DFT results

[LDA] Ga3Al2BAs6 (P1), Hg substituting for Al (site 1 of 2), 1 in 4 (remark: doubtful: it includes the strain energy of another functional's geometry): substitution energy = 1.78 eV